HISS gives the (V_Si + Bi_Si) complex in c-silicon (M_tot = 1 μ_B at q = 0, M_tot = 2 μ_B at q = -1) (remark: the spin is unsure; may be a broken-symmetry spin state; from an extrapolated curve; such barriers missed their lab check, and real ones can be far lower) a hole capture barrier E_b (classical, CCD, initial charge state q = -1) of 2.10 eV.
r2SCAN meta-GGA predicts that an O atom (bonded to 1 Ga and 3 Zn; 2.31 Å from the defect) at an O vacancy (charge +2; the missing O was bonded to 1 In, 1 Ga and 2 Zn; nearest metals Zn at 2.1 Å, Zn at 2.2 Å, Ga at 2.2 Å, In at 2.3 Å and Ga at 2.9 Å) in a-InGaZnO4 (cooling rate 3 K/ps) (remark: such values missed their lab check; a learned potential made the glass) has a NQCC C_Q for ¹⁷O of 3.37 MHz and a η_Q of 0.80.
DFT (PBEsol) gives a single Mo adatom at a B step (with a triangular microfacet) of Rh(111) (remark: the adatom is metastable, as it's lower once it enters or rearranges the surface) a d(Rh)_min at the bottom of the step of 2.43 Å, a Bader charge at the step's foot of 0.76 e and a magnitude of the Hirshfeld spin moment at the step's foot of 0.00 μB.
rev-vdW-DF2 gives MoBr2 adsorbed on the Si-terminated (112) surface of tetragonal MoSi2 (remark: this method missed its lab check) a formation energy referenced to solid Mo and gas-phase HBr and H2 of -3.08 eV.
r2SCAN+rVV10 gives the reaction O-Mo(NtBu)2(NMe2)* + H → O-Mo(NtBu)2(NMeCH2)* + H2 (hydrogen abstraction by a radical; following O-H* + Mo(NtBu)2(NMe2)2 → O-Mo(NtBu)2(NMe2)* + HNMe2; the grafted Mo is bonded to one O of the surface) on hydroxylated (101) surface of α-cristobalite SiO2, 4.9 OH nm⁻², all single silanols (1.63 nm² surface cell) a ΔE_ZPE of adsorption, prior to reaction of 0.01 eV and a ΔZPE of reaction (separated reactants → separated products) of -0.07 eV.
DD-RSH-CAM predicts that Ag on Hf's site in monoclinic HfO2 (P21/c) has a shortest Ag–O bond length, q = +1 of 1.94 Å, a displacement of Ag from the lattice site in charge state +1 of 0.29 Å, a shortest Ag–O bond length, q = 0 of 1.95 Å, a displacement of Ag from the lattice site in charge state 0 of 0.30 Å, a shortest Ag–O bond length, q = -1 of 1.92 Å and a displacement of Ag from the lattice site in charge state -1 of 0.74 Å.
r2SCAN meta-GGA gives Mo substituting for Si at the coincidence interface of tetragonal MoSi2(110) with N-terminated WC-type TaN(0001) (substituting on the most compressed Si site, one antisite atom per 0.71 nm², matched at 4:9 surface cells, rotated by 0.1°, TaN strained by 2.8% and 2.5%) (remark: not checked against measurements; an idealized interface, with no sites tried inside the TaN) a segregation energy from substitutional solution in the MoSi2 bulk (negative when the solute is bound) of -3.30 eV.
DFT (PBEsol) gives randomly placed B atoms on N sites in trigonal ditantalum nitride (P-3m1) (N-site fraction 9%, overall site fraction 3.0/100) an rms displacement u_rms of atoms from their lattice sites of 0.02 Å and a largest principal strain against the perfect crystal at equal volume (in any cell, uncertain by up to 2 points) of 0.2 %.
r2SCAN-D4//ωB97X-D3(BJ) gives the gas-phase reaction C6H5NH2 + cyclo[NHSiH2NHSiH2] → C6H5NHSiH2NHSiH2NH2 (second reactant: a molecular model of a silazane ring of two Si; surface modeled: silicon nitride) (remark: not checked against measurements; a structure keeps a stray imaginary mode) a heat of reaction ΔH at 298 K of -102.9 kJ mol⁻¹.
r2SCAN+rVV10 on rev-vdW-DF2 geometries gives an ordered monolayer of the carboxylic acid C13H23F3O2 (R-COOH → RCOO* + ½ H2, R = 12,12,12-trifluorododecyl) on adsorbate-free Ru(0001) surface (3.97 × 10¹⁴ molecules/cm², 1 per cell) (remark: this kind of calculation missed its lab check; such changes were mostly too negative) a work function change upon coating of -0.62 eV.
CCSD(T)//PBE0-D3(BJ) predicts that the gas-phase reaction XeF2 → XeF + F (remark: not checked against measurements) has a bond dissociation enthalpy at 298 K of 239.3 kJ mol⁻¹.
LAK + Boltzmann transport with a constant mean free path gives LuAu3Al7 (R-3c) (r2SCAN structure) (remark: not checked against measurements) a three-axis-averaged transverse orbital Δρ/ρ(0) at Bℓ = 100 T nm (ℓ the mean free path) of 2.4 %, a three-axis-averaged transverse orbital Δρ/ρ(0) at Bℓ = 1000 T nm (ℓ the mean free path) of 53 %, a relative resistivity change from orbital motion in a longitudinal magnetic field, averaged over three axes at Bℓ = 100 T nm of 1.5 % and a relative resistivity change from orbital motion in a longitudinal magnetic field, averaged over three axes at Bℓ = 1000 T nm of 30 %.
RPBE ΔSCF on r2SCAN+rVV10 geometries gives a C atom (bonded to 2 H, N and C; one of 2 alike) of intact adsorbed SiH3(NEt2) on bare CoSi2(111), ending in a Si-Co-Si trilayer (coverage 0.91 per nm²) (remark: not checked against measurements; at best metastable, as a reacted form is lower) a core-level C 1s binding-energy shift (relative to C bonded to 2 H, N and C in gaseous SiH3(NEt2), after adding the adsorbate-free surface's work function) of -0.56 eV.
r2SCAN meta-GGA gives an In atom (bonded to 6 O at 2.07 to 2.58 Å) in a-InZnO (In:Zn = 5:1) (non-defective cell, melt-quench realization 2) (remark: such values missed their lab check, which had only other elements; a learned potential made the glass) a ¹¹⁵In NQCC (C_Q) of 290 MHz and a η_Q of 0.61.
rev-vdW-DF2 predicts that Ti(NH2)F on N/Ti-terminated TiN(100) has a nearest-neighbour Ti_ads–N_surf distance of 1.86 Å, a shortest bond from adsorbate Ti to surface Ti of 2.90 Å, a nearest-neighbour F_ads–Ti_surf distance of 2.23 Å, a nearest-neighbour N_ads–Ti_surf distance of 2.26 Å, a Ti–F bond length in the adsorbate of 1.91 Å and a Ti–N bond length in the adsorbate of 2.03 Å.
PBE0-D3(BJ)//ωB97X-D3(BJ) predicts that the gas-phase dissociation CClBrI2 → CClBrI + I (remark: not checked against measurements) has a BDE(0 K) of 1.52 eV.
B2GP-PLYP-D3(BJ)//ωB97X-D3(BJ) gives gaseous Ti(NEtMe) (name: (ethylmethylamido)titanium) (remark: not checked against measurements) a vertical photodetachment energy of the anion of 0.71 eV.
r2SCAN meta-GGA gives a Ga atom (bonded to 4 O; 3.77 Å from the defect) at an O vacancy (charge 0; the missing O was bonded to 4 Ga; nearest metals Ga at 1.4 Å, Ga at 2.0 Å, Ga at 2.1 Å, Ga at 2.2 Å and Ga at 3.4 Å) in Ga2O3 in the amorphous state (remark: not checked against measurements; a learned potential made the glass; with the core hole its sign may differ) a Ga 1s binding energy shift without final-state effects, relative to the Ga average in the defect-free film of 0.36 eV and a Ga 1s binding energy shift without final-state effects, relative to the same atom in the absence of the defect of 0.17 eV.
transition-state theory on optB88-vdW//r2SCAN+rVV10 predicts that the reaction Mo(CO)6 → Mo(CO)5* + CO* at a full inhibitor layer of benzotriazole (bound by benzotriazole → C6H5N3*; 2.0 per nm²) on Mo(110) (clean surface) (surface cell area 1.54 nm², p = 10 Pa) (remark: not checked against measurements; a higher saddle may lie on the way; from a constrained structure, not a true saddle; the inhibitors move aside, over an unknown barrier; with estimated vibrations) has a log10(k/s⁻¹) from the adsorbed state at 250 °C of 12.7, a base-10 logarithm of the reverse rate coefficient in s⁻¹ at 250 °C of 4.8 and a log10 of the forward rate per site in s⁻¹ at 250 °C, ignoring the reverse reaction of 4.1.
TASK gives SrNi3Ge2 (P63/mmc) (remark: not checked against measurements) a Fermi surface area (both spin channels included) of 23.0 Å⁻², a Fermi velocity averaged over the Fermi surface of 6.72 ×10⁵ m/s and a density of states at the Fermi level of 0.403 states/(eV atom).
r2SCAN+rVV10//rev-vdW-DF2 gives Mo/N-terminated β-Mo2N(001) with adsorbed Mo(NH2)(PF3)2 (remark: the same calculation in rev-vdW-DF2 missed its lab check; some starts fell apart, so it may be short-lived) a formation energy relative to Mo(s), HF(g), PH3(g), NH3(g) and H2(g) of -6.49 eV.
HSE06 on r2SCAN geometries gives an In atom (bonded to 6 O; 3.28 Å from the defect) at an O vacancy holding one H (charge +1; as H on metal; the missing O was bonded to 1 In and 3 Zn; nearest metals Zn at 1.9 Å, Zn at 1.9 Å, Zn at 2.5 Å, In at 2.7 Å and In at 3.3 Å) in a-InZnO (In:Zn = 1:3) (remark: such values missed their lab check, which had only other elements; a learned potential made the glass; the structure isn't a minimum in HSE06; the sign means little, as η is near 1) a ¹¹⁵In NQCC (C_Q) of 165 MHz.
r2SCAN-D4//ωB97X-D3(BJ) predicts that the gas-phase dissociative ionization e⁻ + RhBr(CO) → RhBr + CO⁺ + 2 e⁻ (remark: not checked against measurements) has a 0 K thermochemical threshold energy of 16.12 eV.
r2SCAN+rVV10 gives layered hexagonal (held flat) Al0.75Sc0.25N with Si on 18.8% of the cation sites and compensating vacancies on 6.25% of the cation sites (stress-free, one quasi-random Al24Sc12Si9N48 cell) an effective number of nearest neighbors of N of 3.9 and an average length of bonds to N of 1.933 Å.
PBEsol ΔSCF on r2SCAN+rVV10 geometries gives a C atom (in C2H5Zn; bonded to 3 H and C) of the adsorbed product of the step N-H* + ZnEt2 → N-ZnEt* + C2H6 on NH2- and NH-covered beta-phase Si3N4(0001) (6.0 and 6.0 per nm², respectively) (surface coverage 0.67 nm⁻²) (remark: its lab check passed, but had no case like this; the product may have lower forms) a binding energy E_b of the carbon 1s level with respect to the vacuum level of the surface without adsorbates (calibrated to one measured line) of 288.77 eV.
r2SCAN meta-GGA predicts that the 180° domain wall on (010) in polar orthorhombic (Pca21) Hf0.5Zr0.5O2 (with the tetragonal pattern kept and the polar layers in register, cations ordered in planes that alternate along c, at -2% biaxial strain across the polar axis) (remark: not checked against measurements) has a DW energy of 420.9 mJ/m², a coherent domain-wall motion barrier per step, with O kept in its cation tetrahedron of 24.1 mJ/m² and a polarization discontinuity across the wall, O retained in its cation tetrahedron of 117.6 μC cm⁻².
r2SCAN+rVV10 gives AlI3 on clean Cu(111) (molecular adsorption, coverage 1.14 nm⁻²) (remark: partly dissociated, with a bond stretched by over 18%) a deformation energy of the substrate of 0.05 eV, an adsorbate distortion energy of 2.29 eV, an E_int between the deformed adsorbate and surface of -5.13 eV, a ΔE_c,nl on adsorption (nonlocal dispersion term) of -0.73 eV, a zero-point vibrational energy difference upon adsorption of 0.00 eV and a maximum adsorbate vibrational wavenumber (harmonic approximation) of 407 cm⁻¹.
r2SCAN-D4//ωB97X-D3(BJ) gives the gas-phase dissociative electron attachment e⁻ + ZrF(NMe2)2 → Zr(NMe2)2⁻ + F (remark: not checked against measurements) a 0 K thermochemical threshold energy of 6.64 eV.
r2SCAN meta-GGA gives an In atom (with a share of the trapped electrons; neighbours O at 2.21, 2.28, 2.32, 2.33 and 2.36 Å; nearest metal Ga at 3.23 Å; 1.97 Å from the defect) at an O vacancy (charge 0; the missing O was bonded to 3 In and 1 Zn; nearest metals In at 1.9 Å, In at 2.0 Å, In at 2.4 Å, Zn at 2.7 Å and Ga at 3.6 Å) in a-InGaZnO (In:Ga:Zn = 4:1:1) (remark: a learned potential made the glass; it may ionize in a larger cell) a sphere-projected s population difference for the same atom (defective minus defect-free) of 0.12.
r2SCAN+rVV10 gives the reaction MoO2Br2 → MoO2Br* + Br* at a full inhibitor layer of bis(dimethylamino)dimethylsilane (bound by SiMe2(NMe2)2 + H* → SiC4H12N* + C2H7N; 1.8 per nm²), less one molecule per cell, on a-Al2O3 with a surface OH coverage of 7.2 per nm² (1.11 nm² supercell) (remark: one patch of a glass that a learned potential made; the slab has a lower form) a Bader charge of the reacting Al atom at the transition state of 2.58 e, a Bader charge of the reacting O atom at the transition state of -1.40 e, a Bader charge of the reacting Mo atom at the transition state of 2.52 e and a Bader charge of the reacting Br atom at the transition state of -0.72 e.
RPBE on r2SCAN+rVV10 geometries gives 1T-HfSe2 monolayer, free-standing, with adjacent upper-face and lower-face Se vacancies at minimum separation and one Pt atom (remark: not checked against measurements; may not be converged; the empty opening is metastable; leaving the opening costs more) an out-of-plane migration barrier through the layer from the landing site of 1.10 eV.
rev-vdW-DF2 predicts that CNH2 adsorbed on W(110) (remark: this method missed its lab check) has a formation energy referenced to gas-phase CH4, NH3 and H2 of 0.21 eV.